First-principles data

fluorite-type SrCl2, sheared by +0.75% between the [110] and [001] axes by PBE (remark: without LO-TO splitting) -> highest zone-center phonon frequency 172 cm-1
Pt3CoAl4 (space group No. 146) by EAM (force field) (remark: without LO-TO splitting) -> highest zone-center phonon frequency 324 cm-1
B4P2AsSb (space group Cm) by PBEsol (remark: without LO-TO splitting) -> highest zone-center phonon frequency 768 cm-1
MoTe2, sheet by LAK (remark: without LO-TO splitting) -> highest zone-center phonon frequency 290 cm-1
BiRuO3 (space group R3c) by SevenNet-l3i5 (machine-learned potential) (remark: without LO-TO splitting) -> highest zone-center phonon frequency 548 cm-1
CdHgS2 (space group No. 156) by LDA (remark: without LO-TO splitting) -> highest zone-center phonon frequency 303 cm-1
ZnSnPAs (space group No. 24) by MACE-MPA-0+D3(BJ) (machine-learned potential) (remark: without LO-TO splitting) -> highest zone-center phonon frequency 324 cm-1
HfSSe (space group No. 11), ε_[001] = +1.6%, uniaxial by PBE+D3(BJ) (remark: without LO-TO splitting) -> highest zone-center phonon frequency 308 cm-1
VTiSi (space group No. 216) by MACE-MPA-0 (machine-learned potential) (remark: without LO-TO splitting) -> highest zone-center phonon frequency 366 cm-1
YGaAl2N4 (space group No. 10) by SevenNet-l3i5 (machine-learned potential) (remark: without LO-TO splitting) -> highest zone-center phonon frequency 754 cm-1
HfZrO4 (space group P-4m2), +1.5% biaxial strain in the (001) plane by PBEsol (remark: without LO-TO splitting) -> highest zone-center phonon frequency 643 cm-1
Al2PAs (space group R3m), +2.4% biaxial strain in the (0001) plane, other dimensions held by PBE (remark: without LO-TO splitting) -> highest zone-center phonon frequency 396 cm-1